DFT results

Task: estimate the r2SCAN ΔSCF result for an O atom (neighbours Ga at 1.86 Å (which has 4 O), Ga at 1.89 Å (5 O), In at 2.13 Å (4 O); 3.47 Å from the defect) at interstitial H (charge -1; as H on metal; nearest metals Ga at 1.6 Å, In at 1.9 Å, Ga at 2.9 Å, Ga at 3.3 Å and In at 3.6 Å) in amorphous In-Ga mixed oxide with a molar In-to-Ga ratio of 1:2 (remark: not checked against measurements; a learned potential made the glass; usually not the lowest form at this charge; without the cell's charged background, about 0.2 eV higher per unit of positive charge).
Answer: O 1s chemical shift in binding energy, referenced to the average of all O sites in the defect-free film 0.32 eV

Task: estimate the r2SCAN+rVV10//rev-vdW-DF2 result for the reaction Ni(Me-amd)2* → Ni(Me-amd)* + Me-amd* on Ni/Si-terminated NiSi(111) precovered with 2.6 Si per nm² (1.54 nm² cell, Me-amd: N,N'-dimethylacetamidinate) (remark: the same calculation in rev-vdW-DF2 missed its lab check on clean surfaces' barriers).
Answer: apparent activation energy relative to the gas-phase reactant -4.43 eV and difference in gas-referenced transition-state energy between the covered and clean surfaces (covered − clean) 0.65 eV

Task: estimate the HSE result for the Mo-Al pair (MoIn–AlIn) in bixbyite In2O3 (charge +1, spin 1, on the In site with 6 O at a mean 2.18 Å and the In site with 6 O at a mean 2.19 Å, about C1 symmetry, nucleus: O with 1 Mo at 2.01 Å, 1 Al at 2.15 Å and 2 In at 2.25 to 2.28 Å, 2.01 Å from the atom with the most spin).
Answer: ¹⁷O hyperfine coupling (Axx + Ayy + Azz)/3 1.24 MHz, axial component of the ¹⁷O hyperfine tensor, (A∥ − A_iso)/2 -3.24 MHz, Voronoi atomic spin population ρ 0.039 electrons and p-orbital spin population in the atom's PAW sphere 0.003 electrons

Task: estimate the transition-state theory on HSE06-D3(BJ)//r2SCAN+rVV10 result for the etch step CH3F(g) → CH3 (on 1 O) + F (on 1 Al), with the surface's O-Al and O-Al formed, and O-Al parted (CH3F breaking its C-F bond) on bare a-Al2O3 (1.11 nm² cell) (remark: not checked against measurements; one patch of a glass that a learned potential made).
Answer: base-10 logarithm of the reaction rate in s⁻¹ per unoccupied site, starting from the gaseous reactant at 1 Torr and 250 °C -3.9, base-10 logarithm of the reaction rate in s⁻¹ per unoccupied site, starting from the gaseous reactant at 1 Torr and 600 °C -1.3, log10 k (k in s⁻¹, reaction from the adsorbed state, 25 °C) -10.7, log10 k (k in s⁻¹, reaction from the adsorbed state, 250 °C) -0.8 and log10 k (k in s⁻¹, reaction from the adsorbed state, 600 °C) 4.5